{"formula": "PbAuInO5", "sg": "P212121", "xc": "r²SCAN+rVV10", "net magnetic moment [μB/atom]": 0.00}
{"formula": "MnCrF7", "sg": "P21/c", "xc": "r²SCAN+U+rVV10", "remark": "the magnetic order is undecided", "largest atomic moment [μB]": 2.39, "magnetisation [T]": 0.00, "lead of parallel spins over the best other order [meV per magnetic atom]": -3}
{"formula": "ZrNbMoN5", "sg": "P2_1", "xc": "r2SCAN", "density [g/cm³]": 5.42, "energy above competing phases [meV/atom]": 81, "cohesive energy [eV/atom]": 6.18}
{"formula": "ThCo4Si", "sg": "P-6m2", "xc": "r2SCAN", "density [g/cm³]": 9.62, "energy above competing phases [meV/atom]": 120, "cohesive energy [eV/atom]": 5.12, "states at Fermi level [per eV per atom]": 0.98}
{"formula": "Ta2VN5", "sg": "Cmc21", "xc": "r2SCAN", "energy above competing phases [meV/atom]": 112}
{"formula": "CuMoO3", "sg": "C2/c", "xc": "r2SCAN", "formation energy [eV/atom]": -1.59}
{"formula": "Ba3Mo2As4", "sg": "C2/c", "xc": "r2SCAN", "calculated band gap [eV]": 0.09}
{"formula": "NiNb2N4", "sg": "P-1", "xc": "r2SCAN", "density [g/cm³]": 6.05, "energy above competing phases [meV/atom]": 207, "cohesive energy [eV/atom]": 5.85}
{"formula": "Hf2SiN4", "sg": "Fd-3m", "xc": "r2SCAN", "volume [Å³/atom]": 11.5}
{"formula": "PtIn2Te5", "sg": "P-3m1", "xc": "r²SCAN+rVV10", "volume [Å³/atom]": 28.3}
{"formula": "ReRuIr2", "sg": "P-6m2", "xc": "r2SCAN", "net magnetic moment [μB/atom]": 0.00}
{"formula": "Co3Pt", "sg": "Pmm2", "xc": "r2SCAN", "density [g/cm³]": 12.78, "energy above competing phases [meV/atom]": 71, "cohesive energy [eV/atom]": 5.01, "states at Fermi level [per eV per atom]": 0.67}
{"formula": "TiMn2Pd2", "sg": "Immm", "xc": "r2SCAN", "largest atomic moment [μB]": 3.91, "magnetisation [T]": 0.00, "size of the spin polarisation at Fermi level [%]": 0.00, "lead of parallel spins over the best other order [meV per magnetic atom]": -243}
{"formula": "Cd2NiO3", "sg": "P-3m1", "xc": "r²SCAN+U", "density [g/cm³]": 7.87, "energy above competing phases [meV/atom]": 59}
{"formula": "GaO", "sg": "P2_1/c", "case": "nonmagnetic calculation", "xc": "r2SCAN", "density [g/cm³]": 4.47, "cohesive energy [eV/atom]": 4.56}
{"formula": "MnNiCu2Al4", "sg": "R-3m", "xc": "r2SCAN", "density [g/cm³]": 4.87, "cohesive energy [eV/atom]": 4.03, "states at Fermi level [per eV per atom]": 0.28}
{"formula": "Ra2SiO4", "sg": "Pnma", "xc": "HSE06", "net magnetic moment [μB/atom]": 0.00}
{"formula": "YMnB2", "sg": "Pnma", "case": "no spin", "xc": "r2SCAN", "formation energy [eV/atom]": -0.36}
{"formula": "TaPd2Ge3", "sg": "P2_1/m", "xc": "r2SCAN", "density [g/cm³]": 10.34, "energy above competing phases [meV/atom]": 49, "cohesive energy [eV/atom]": 4.97, "states at Fermi level [per eV per atom]": 0.35}
{"formula": "Al2Ge3N4", "sg": "P2_1/m", "xc": "r2SCAN", "density [g/cm³]": 4.60, "energy above competing phases [meV/atom]": 131, "cohesive energy [eV/atom]": 4.88}
{"formula": "Mn2Zn3Sb4", "sg": "P-3m1", "xc": "r²SCAN+rVV10", "volume [Å³/atom]": 21.6}
{"formula": "Mn3NiC", "sg": "Pm-3m", "xc": "r2SCAN", "formation energy [eV/atom]": -0.03}
{"formula": "Ti(CO3)2", "sg": "I-42d", "xc": "r²SCAN+rVV10", "net magnetic moment [μB/atom]": 0.00}
{"formula": "ZrNiCu2", "sg": "C2", "xc": "r2SCAN", "formation energy [eV/atom]": -0.23}